First-principles data

With HSE06 on r2SCAN+rVV10 geometries, we obtain for polar orthorhombic (Pca21) HfO2 with La on 12.5% of the cation sites and Mo on 6.25% of the cation sites (stress-free, one quasi-random Hf26La4Mo2O64 cell) (remark: not checked against measurements) a calculated band gap (counting any defect levels) of 3.06 eV.
With HSE06 on r2SCAN+rVV10 geometries, we obtain for the perovskite compound SrHfO$_3$ (film orientation: (110), biaxial strain: 0%, SG: P-1) (remark: not checked against measurements) a calculated band gap of 5.85 eV.
With r²SCAN, we obtain for polar orthorhombic (Pca21) Hf0.5Zr0.5O2 with Mg on 3.12% of the cation sites and compensating vacancies on 1.56% of the O sites ((111) film at 0% biaxial strain, one quasi-random Zr16Hf15MgO63 cell) (remark: not checked against measurements) a calculated band gap (counting any defect levels) of 4.17 eV.
Calculations on HfO$_2$ with the monoclinic P21/c structure and 12.5% cationic substitution by Ce (zero stress, one Hf$_{28}$Ce$_4$O$_{64}$ special quasirandom structure (SQS)) with HSE06 on r2SCAN+rVV10 geometries (remark: not checked against measurements) yield a calculated band gap (counting any defect levels) of 3.95 eV.
Calculations on wurtzite Al0.75Sc0.25N with Si on 6.25% of the cation sites and compensating vacancies on 2.08% of the cation sites ((0001) film at 0% biaxial strain, one quasi-random Al32Sc12Si3N48 cell) with HSE06 on r2SCAN+rVV10 geometries (remark: this method missed its lab check) yield a calculated band gap (counting any defect levels) of 4.00 eV.
Calculations on wurtzite GaN with Yb on 4.17% of the cation sites (stress-free, one quasi-random Ga46Yb2N48 cell, lowest unconstrained path found for polarization reversal in 48 formula units) with HSE06 on r2SCAN+rVV10 geometries (remark: 4f levels left out) yield a calculated band gap (at the transition state) of 3.03 eV.
Calculations on a superlattice of alternating (001) layers of perovskite SrTiO$_3$ and LaAlO$_3$ (period: 3 + 1 cation planes, stress: zero, space group: P4bm) with DD-PBE0 on r2SCAN+rVV10 geometries (remark: not checked against measurements) yield a calculated band gap of 3.45 eV.
With HSE06 on r2SCAN+rVV10 geometries, we obtain for Y-doped anatase TiO$_2$ with 1 Y on the Ti sublattice and 1 H at interstitial sites per 8 f.u. (most stable configuration found, fully relaxed cell, P1 symmetry) (remark: not checked against measurements) a calculated band gap of 3.80 eV.
Calculations on a vertical stack of monolayer GaS (top) and polar monolayer CuInP$_2$S$_6$ (bottom) (GaS(√3×√3)/polar layer(1×1), interlayer twist 30°, polar layer strained to commensurability, its Cu-free face at the interface, its dipole away from the interface) with HSE06 on r2SCAN+rVV10 geometries (remark: not checked against measurements) yield a calculated band gap of 2.26 eV.
Calculations on the polar Pca2₁ phase of Hf$_{0.5}$Zr$_{0.5}$O$_2$ with 3.12 cat.% Zn and compensating vacancies on 1.56% of O sites ((111) layer biaxially strained by 0%, one Zr$_{16}$Hf$_{15}$ZnO$_{63}$ quasirandom cell, no configurational averaging) with r²SCAN (remark: not checked against measurements) yield a calculated band gap (counting any defect levels) of 4.02 eV.
Calculations on rutile TiO2 with 1 Sr for Ti and 1 O vacancy in 16 formula units (lowest arrangement found, stress-free, space group Cm) with GGA-PBEsol (remark: not checked against measurements; the rutile cell is partly reconstructed; the rutile cell can't hold a distortion that may lower it) yield a calculated band gap of 2.05 eV.
With HSE06 on r2SCAN+rVV10 geometries, we obtain for La-substituted wurtzite Al$_{0.67}$Sc$_{0.33}$N (8.33% cation-site substitution) ((0001) thin film, -1% epitaxial strain, one Al$_{28}$Sc$_{16}$La$_4$N$_{48}$ SQS supercell, lowest unconstrained path found for ferroelectric switching of 48 f.u.) a calculated band gap (at the transition state) of 3.57 eV.
With HSE06 on r2SCAN+rVV10 geometries, we obtain for Sn-substituted Pca2₁ ZrO$_2$, 18.8% of cation sites (fully relaxed, one Zr$_{26}$Sn$_6$O$_{64}$ SQS, uniform switching through the tetragonal P4_2/nmc structure) a calculated band gap (at the transition state) of 5.33 eV.
Calculations on rutile TiO2 ((110) film at -0.5% biaxial strain, space group Imma) with DD-PBE0 on r2SCAN+rVV10 geometries (remark: not checked against measurements; its symmetry isn't settled) yield a calculated band gap of 3.02 eV.
Calculations on r-TiO$_2$ (rutile phase) ((001) film, 50% of the mismatch with RuO$_2$ accommodated elastically, space group P42/mnm) with DFT-LDA (remark: not checked against measurements) yield a calculated band gap of 1.84 eV.
With HSE06 on r2SCAN+rVV10 geometries, we obtain for antipolar orthorhombic HfO$_2$ (Pbca) with 6.25% of the cations replaced by Ta and 3.12% of the anions by N (zero stress, one Hf$_{30}$Ta$_2$O$_{62}$N$_2$ special quasirandom structure (SQS)) (remark: not checked against measurements) a calculated band gap (counting any defect levels) of 5.05 eV.
Calculations on Cd-doped orthorhombic Pbcn HfO$_2$ with 3.12% of cation sites doped and charge-compensating O vacancies on 1.56% of O sites (zero stress, one Hf$_{31}$CdO$_{63}$ special quasirandom structure (SQS)) with HSE06 on r2SCAN+rVV10 geometries (remark: not checked against measurements) yield a calculated band gap (counting any defect levels) of 4.63 eV.
Calculations on Ba-substituted Pbca HfO$_2$ (antipolar orthorhombic), Ba/(all cations) = 3.12%, compensating O vacancy site fraction = 1.56% (Hf$_{31}$BaO$_{63}$ SQS supercell, one configuration, matched to the polar phase's (001) plane at 0% biaxial strain, own lowest-energy orientation) with r²SCAN (remark: not checked against measurements) yield a calculated band gap (counting any defect levels) of 4.69 eV.
Calculations on rock salt ZnO with Sr on 4.17% of the cation sites (stress-free, one quasi-random Zn46Sr2O48 cell) with HSE06 on r2SCAN+rVV10 geometries (remark: this method missed its lab check) yield a calculated band gap (counting any defect levels) of 2.83 eV.
With HSE06 on r2SCAN+rVV10 geometries, we obtain for layered hexagonal GaN doped with 50 cat% Sc, held flat (wz (0001) in-plane lattice, ε$_∥$ = 0%, 1 SQS, Ga$_{24}$Sc$_{24}$N$_{48}$) (remark: this method missed its lab check) a calculated band gap (counting any defect levels) of 2.54 eV.
Calculations on monoclinic (P21/c) Hf$_{0.5}$Zr$_{0.5}$O$_2$ where La and Ga occupy 6.25% and 6.25% of the cation sites and compensating vacancies occupy 3.12% of the O sites (zero stress, one Hf$_{14}$Zr$_{14}$La$_2$Ga$_2$O$_{62}$ special quasirandom structure (SQS)) with HSE06 on r2SCAN+rVV10 geometries (remark: not checked against measurements) yield a calculated band gap (counting any defect levels) of 5.40 eV.
With DD-PBE0 on r2SCAN+rVV10 geometries, we obtain for Al-substituted rutile TiO$_2$ (8-f.u. supercell, 2 Al_Ti, 1 oxygen vacancy) (film orientation: (001), biaxial strain: -2%, space group: Cm, configuration: lowest in energy found) (remark: not checked against measurements) a calculated band gap of 3.82 eV.
Calculations on rutile TiO2 with 1 Dy for Ti and 1 interstitial H in 8 formula units (lowest arrangement found, stress-free, space group P1) with r2SCAN+rVV10 (remark: not checked against measurements; 4f levels left out) yield a calculated band gap of 2.61 eV.
Calculations on o-ZrO$_2$ (Pca2₁, polar) ((111) film under -3% biaxial strain, lowest of the unconstrained polarization-reversal paths found, 32 f.u. reversed) with HSE06 on r2SCAN+rVV10 geometries yield a calculated band gap (at the transition state) of 5.62 eV.
With HSE06 on r2SCAN+rVV10 geometries, we obtain for the polar Pca2₁ phase of HfO$_2$ with 3.12 cat.% Mg and compensating vacancies on 1.56% of O sites ((111) film, -1% biaxial strain, Hf$_{31}$MgO$_{63}$ SQS cell, homogeneous polarization switching via Pbcm with O crossing the cation planes) a calculated band gap (at the transition state) of 5.10 eV.
With HSE06 on r2SCAN+rVV10 geometries, we obtain for La,Nb-codoped polar orthorhombic HfO$_2$ (Pca2₁) with 3.12% La and 3.12% Nb on the cation sites (zero stress, single Hf$_{30}$LaNbO$_{64}$ SQS, lowest-energy unconstrained switching path found, 32 f.u. reversed) a calculated band gap (at the transition state) of 4.64 eV.
With HSE06 on r2SCAN+rVV10 geometries, we obtain for Gd-doped zinc-blende GaN (33.3% of cations replaced) (zero stress, one Ga$_{32}$Gd$_{16}$N$_{48}$ special quasirandom structure (SQS)) (remark: this method missed its lab check; 4f levels left out) a calculated band gap (counting any defect levels) of 2.87 eV.
Calculations on perovskite-type SrTiO$_3$ in which lanthanum replaces 1 of the strontium atoms and aluminum replaces 1 of the titanium atoms in 4 formula units (coherent epitaxial (001) film on SrMoO$_3$, most stable of the arrangements tested, P1 structure) with GGA-PBEsol (remark: not checked against measurements; for one orientation of the dopants) yield a calculated band gap of 2.23 eV.
With HSE06 on r2SCAN+rVV10 geometries, we obtain for Ca-Hf co-doped wurtzite AlN with 8.33% Ca and 8.33% Hf on the cation sites ((0001) layer biaxially strained by +3%, one Al$_{40}$Ca$_4$Hf$_4$N$_{48}$ quasirandom cell, no configurational averaging) (remark: this method missed its lab check) a calculated band gap (counting any defect levels) of 3.73 eV.
With r²SCAN, we obtain for Te:Hf$_{0.5}$Zr$_{0.5}$O$_2$ in the antipolar Pbca phase, 12.5 cation% Te (zero stress, one Hf$_{14}$Zr$_{14}$Te$_4$O$_{64}$ special quasirandom structure (SQS)) (remark: not checked against measurements) a calculated band gap (counting any defect levels) of 3.27 eV.
Calculations on Mg-substituted wurtzite ZnO (50% cation-site substitution) ((0001) layer biaxially strained by -2%, one Zn$_{24}$Mg$_{24}$O$_{48}$ quasirandom cell, no configurational averaging) with HSE06 on r2SCAN+rVV10 geometries (remark: this method missed its lab check) yield a calculated band gap (counting any defect levels) of 3.72 eV.
With GGA-PBEsol, we obtain for 6.25 cat.% La-doped monoclinic (P21/c) ZrO$_2$ with charge-compensating vacancies on 1.56% of the oxygen sites and the dopants filling consecutive cation planes perpendicular to the c axis of the polar phase (Zr$_{30}$La$_2$O$_{63}$ periodic cell, no epitaxial constraint, relaxed lattice) (remark: not checked against measurements) a calculated band gap (counting any defect levels) of 3.53 eV.